| Compound | Symmetry | Method | Result | experiment |
|---|---|---|---|---|
| NbPd₈ | I4/mmm, tetragonal | r²SCAN | resistivity at 300 K (a) 8.0 μΩ cm; resistivity at 300 K (c) 9.9 μΩ cm | - |
| IrSi₃Th | I4mm, tetragonal | PBEsol with spin–orbit coupling | resistivity at 300 K (a) 30 μΩ cm; resistivity at 300 K (c) 60 μΩ cm | - |
| CsGa₇ | R3̄m, rhombohedral | r²SCAN | resistivity at 300 K (a) 70 μΩ cm; resistivity at 300 K (c) 740 μΩ cm | - |
| BaSn₂Zn₂ | P4/nmm, tetragonal | PBEsol with spin–orbit coupling | resistivity at 300 K (a) 16 μΩ cm; resistivity at 300 K (c) 120 μΩ cm | - |
| Ca₂PdPt₂ | Immm, orthorhombic | r²SCAN | resistivity at 300 K (a) 15 μΩ cm; resistivity at 300 K (b) 15 μΩ cm; resistivity at 300 K (c) 24 μΩ cm | - |
| Co₂FeMn | P4/mmm, tetragonal | GGA-PBEsol | resistivity at 300 K (a) 7.8 μΩ cm; resistivity at 300 K (c) 6.8 μΩ cm | - |
| NiAs-type PtSb | - | PBEsol with spin–orbit coupling | resistivity at 300 K (a) 18 μΩ cm; resistivity at 300 K (c) 24 μΩ cm | - |
| Co₂MnSi | P4/mmm, tetragonal | GGA-PBEsol | resistivity at 300 K (a) 6.1 μΩ cm; resistivity at 300 K (c) 11 μΩ cm | Co2MnSi (full-Heusler, Fm-3m): resistivity = 21.7 μΩ cm (300 K, given as conductivity) |
| beta-MoGe2 | I4/mmm | r²SCAN | resistivity at 300 K (a) 33 μΩ cm; resistivity at 300 K (c) 20 μΩ cm | MoGe2 (phase not stated): resistivity = 153 μΩ cm |
| Pt₂SnY | P6₃/mmc, hexagonal | r²SCAN | resistivity at 300 K (a) 13 μΩ cm; resistivity at 300 K (c) 40 μΩ cm | - |
| Ta₃W | P4/mmm, tetragonal | PBEsol with spin–orbit coupling | resistivity at 300 K (a) 11 μΩ cm; resistivity at 300 K (c) 10 μΩ cm | - |
| BaPdSn₃ | I4mm, tetragonal | r²SCAN | resistivity at 300 K (a) 17 μΩ cm; resistivity at 300 K (c) 28 μΩ cm | - |
| CuHfSi₂ | P4/nmm, tetragonal | PBEsol with spin–orbit coupling | resistivity at 300 K (a) 18 μΩ cm; resistivity at 300 K (c) 28 μΩ cm | - |
| Hf₃Se₂ | I4/mmm, tetragonal | PBEsol with spin–orbit coupling | resistivity at 300 K (a) 22 μΩ cm; resistivity at 300 K (c) 110 μΩ cm | - |
| CaPdSi₂Zn | I4̄m2, tetragonal | r²SCAN | resistivity at 300 K (a) 12 μΩ cm; resistivity at 300 K (c) 9.7 μΩ cm | - |
| FePt2Cu | P4/mmm | GGA-PBEsol | resistivity at 300 K (a) 23 μΩ cm; resistivity at 300 K (c) 16 μΩ cm | - |